DFT results

PBE+D3 gives Ca1 Cd2 Sb2 (P-3m1) a lowest optical phonon at the zone centre (negative if imaginary) of 52.12 cm⁻¹.
DFT-PBEsol gives InAlSb2 (Pmn21) (-0.75% biaxial strain in the (100) plane) a lowest optical phonon at the zone centre (negative if imaginary) of 27.91 cm⁻¹.
DFT-PBEsol gives In3 N4 Sc1 (P3m1) a lowest optical phonon at the zone centre (negative if imaginary) of 65.16 cm⁻¹.
PET-OMAD-S (machine-learned potential) gives Te-I (+2.25% uniaxial strain along [1-100]) a lowest optical phonon at the zone centre (negative if imaginary) of 65.63 cm⁻¹.
PET-OMat-S (machine-learned potential) gives N2 Ta1 W1 (Pmm2) (+3% biaxial strain in the (010) plane, other dimensions held) a lowest optical phonon at the zone centre (negative if imaginary) of 123.0 cm⁻¹.
rVV10 predicts that Cd2SSe (Pmn21) (on the lattice of Sn2SSe) has a lowest optical phonon at the zone centre (negative if imaginary) of 13.30 cm⁻¹.
DFT-PBEsol predicts that Al5P4Sb (I-4) has a lowest optical phonon at the zone centre (negative if imaginary) of 111.3 cm⁻¹.
Stillinger-Weber (force field) predicts that Hg1 Se2 Zn1 (R3m) has a lowest optical phonon at the zone centre (negative if imaginary) of 56.38 cm⁻¹.
MACE-MPA-0 (machine-learned potential) gives CrMoN2 (P-6m2) (remark: not the ground state) a lowest optical phonon at the zone centre (negative if imaginary) of 88.30 cm⁻¹.
DFT-r2SCAN predicts that α-B (+1.5% uniaxial strain along [1-100]) has a lowest optical phonon at the zone centre (negative if imaginary) of 485.9 cm⁻¹.
DFT (LDA) gives Mg3As2 (Pn-3m) a lowest optical phonon at the zone centre (negative if imaginary) of -60.87 cm⁻¹.
PBE+D3(BJ) gives Pt1 S4 Zr1 (P2/m) (+0.8% biaxial strain in the (100) plane) a lowest optical phonon at the zone centre (negative if imaginary) of -118.7 cm⁻¹.
CHGNet 0.3.0 (machine-learned potential) gives Bi2 O2 Se1 (I4/mmm) a lowest optical phonon at the zone centre (negative if imaginary) of -38.00 cm⁻¹.
PET-OMat-S (machine-learned potential) predicts that Al1 Bi2 Fe1 O6 (R3) (remark: not the ground state) has a lowest optical phonon at the zone centre (negative if imaginary) of 82.80 cm⁻¹.
PET-OMAD-S (machine-learned potential) gives C4 Ge3 Si7 (Cm) a lowest optical phonon at the zone centre (negative if imaginary) of 75.77 cm⁻¹.
PET-OMat-S (machine-learned potential) predicts that As1 Ca3 Sb1 (Pm-3m) (+2.4% uniaxial strain along [110]) has a lowest optical phonon at the zone centre (negative if imaginary) of -61.94 cm⁻¹.